formula & symmetry & method & plasma frequency ω$_{p}$ [eV] & RMS Fermi velocity [×10⁵ m/s] & ρ·λ [×10⁻¹⁶ Ω m²] & minimum unscreened plasma frequency [eV] & Drude plasma energy (maximum over directions) [eV] & best-axis ρλ [×10⁻¹⁶ Ω m²] \\
\hline
ICl$_{5}$ & Pm & r²SCAN+rVV10 & 2.05 & 4.23 & 63.5 & 0.12 & 3.32 & 30.0 \\